Simulation summary

[DFT (r2SCAN)] Pd4B (I41/amd): orbital-resolved DOS at E_F for Pd 4d (eV⁻¹ per Pd atom) = 0.25, orbital-resolved DOS at E_F for B 2p (eV⁻¹ per B atom) = 0.14
[DFT (r2SCAN)] EuPd (Cmcm): orbital-resolved DOS at E_F for Eu 5d (eV⁻¹ per Eu atom) = 0.10, orbital-resolved DOS at E_F for Eu 4f (eV⁻¹ per Eu atom) = 1.52, orbital-resolved DOS at E_F for Pd 4d (eV⁻¹ per Pd atom) = 0.057
[r²SCAN+rVV10] AgTeBr4 (Cccm): orbital-resolved DOS at E_F for Ag 4d (eV⁻¹ per Ag atom) = 0.045, orbital-resolved DOS at E_F for Te 5s (eV⁻¹ per Te atom) = 0.020, orbital-resolved DOS at E_F for Te 5p (eV⁻¹ per Te atom) = 0.44, orbital-resolved DOS at E_F for Br 4p (eV⁻¹ per Br atom) = 0.094
[DFT (r2SCAN)] PdGaO2 (R-3m): orbital-resolved DOS at E_F for Pd 4d (eV⁻¹ per Pd atom) = 0.33, orbital-resolved DOS at E_F for Ga 4s (eV⁻¹ per Ga atom) = 0.001, orbital-resolved DOS at E_F for Ga 4p (eV⁻¹ per Ga atom) = 0.002, orbital-resolved DOS at E_F for O 2p (eV⁻¹ per O atom) = 0.026
[DFT (r2SCAN)] MgNiB4 (Pbam): orbital-resolved DOS at E_F for Ni 3d (eV⁻¹ per Ni atom) = 0.72, orbital-resolved DOS at E_F for B 2p (eV⁻¹ per B atom) = 0.24
[DFT (r2SCAN)] LaAg4In8 (I4/mmm): orbital-resolved DOS at E_F for La 5d (eV⁻¹ per La atom) = 0.69, orbital-resolved DOS at E_F for La 4f (eV⁻¹ per La atom) = 0.20, orbital-resolved DOS at E_F for Ag 4d (eV⁻¹ per Ag atom) = 0.054, orbital-resolved DOS at E_F for In 5s (eV⁻¹ per In atom) = 0.13, orbital-resolved DOS at E_F for In 5p (eV⁻¹ per In atom) = 0.26
[DFT (r2SCAN)] Ru4Zn3 (I4/mmm): orbital-resolved DOS at E_F for Ru 4d (eV⁻¹ per Ru atom) = 0.87, orbital-resolved DOS at E_F for Zn 3d (eV⁻¹ per Zn atom) = 0.008
[DFT (r2SCAN)] V2CuAu (P4mm): orbital-resolved DOS at E_F for V 3d (eV⁻¹ per V atom) = 0.19, orbital-resolved DOS at E_F for Cu 3d (eV⁻¹ per Cu atom) = 0.022, orbital-resolved DOS at E_F for Au 5d (eV⁻¹ per Au atom) = 0.019